Calculated properties

Crystal, Symmetry, Theory, Result
MgHgS2, Pmc21, DFT-r2SCAN, electron density of states mass 0.20 m_e; effective density of conduction states at 300 K 2.3e+18 per cm³; distance to the next conduction band 0.98 eV; hole mass 1.2 m_e; hole density of states mass 1.6 m_e; effective density of valence states at 300 K 4.9e+19 per cm³
SrNa₄Si₂Te₆, "C2, monoclinic", r2SCAN+rVV10, electron density of states mass 0.83 m_e; effective density of conduction states at 300 K 1.9e+19 per cm³; distance to the next conduction band 0.15 eV; hole mass 1.9 m_e; hole density of states mass 2.8 m_e; effective density of valence states at 300 K 1.2e+20 per cm³
LiKCsI₃, "Cmcm, orthorhombic", r2SCAN+rVV10, electron density of states mass 0.35 m_e; effective density of conduction states at 300 K 5.1e+18 per cm³; distance to the next conduction band 0.45 eV; hole mass 2.6 m_e; hole density of states mass 3.3 m_e; effective density of valence states at 300 K 1.5e+20 per cm³
ErNdK₂Se₄, "P2/m, monoclinic", r2SCAN+rVV10, electron density of states mass 0.99 m_e; effective density of conduction states at 300 K 2.5e+19 per cm³; distance to the next conduction band 0.04 eV; hole mass 0.72 m_e; hole density of states mass 1.3 m_e; effective density of valence states at 300 K 3.9e+19 per cm³
RuTlTeO₆, "P312, trigonal", DFT-r2SCAN, electron density of states mass 6.7 m_e; effective density of conduction states at 300 K 4.3e+20 per cm³; distance to the next conduction band of its spin 0.41 eV; hole mass 2.0 m_e; hole density of states mass 3.4 m_e; effective density of valence states at 300 K 1.6e+20 per cm³
Ba2NiTeO6, Fm-3m, r2SCAN+U, electron density of states mass 0.30 m_e; effective density of conduction states at 300 K 4.1e+18 per cm³; distance to the next conduction band of its spin 0.84 eV; hole mass 2.3 m_e; hole density of states mass 6.6 m_e; effective density of valence states at 300 K 4.3e+20 per cm³
tetragonal yttrium pyrogermanate, -, DFT-r2SCAN, electron density of states mass 0.48 m_e; effective density of conduction states at 300 K 8.3e+18 per cm³; distance to the next conduction band 1.03 eV; hole mass 13 m_e; hole density of states mass 13 m_e; effective density of valence states at 300 K 1.1e+21 per cm³
C₁₆H₁₇F₃N₂O₂, "P1̄, triclinic", r2SCAN+rVV10, electron density of states mass 11 m_e; effective density of conduction states at 300 K 9.1e+20 per cm³; distance to the next conduction band 0.00 eV; hole density of states mass 14 m_e; effective density of valence states at 300 K 1.3e+21 per cm³; distance to the next valence band 0.06 eV
UCoKSe₃, "Cmcm, orthorhombic", r2SCAN+rVV10, electron density of states mass 3.3 m_e; effective density of conduction states at 300 K 1.5e+20 per cm³; distance to the next conduction band of its spin 0.02 eV; hole mass 7.5 m_e; hole density of states mass 9.6 m_e; effective density of valence states at 300 K 7.4e+20 per cm³
AlInSrTe₄, "P4/nbm, tetragonal", r2SCAN+rVV10, electron density of states mass 0.26 m_e; effective density of conduction states at 300 K 3.4e+18 per cm³; distance to the next conduction band 1.47 eV; hole mass 0.67 m_e; hole density of states mass 1.9 m_e; effective density of valence states at 300 K 6.6e+19 per cm³
ZnNdPO, "R3̄m, rhombohedral", DFT-r2SCAN, electron density of states mass 2.7 m_e; effective density of conduction states at 300 K 1.1e+20 per cm³; distance to the next conduction band 0.52 eV; hole mass 0.50 m_e; hole density of states mass 1.3 m_e; effective density of valence states at 300 K 3.7e+19 per cm³
RhCdAgCl₆, "P3̄1c, trigonal", DFT-r2SCAN, electron density of states mass 6.7 m_e; effective density of conduction states at 300 K 4.3e+20 per cm³; distance to the next conduction band 0.00 eV; hole mass 2.3 m_e; hole density of states mass 4.0 m_e; effective density of valence states at 300 K 2e+20 per cm³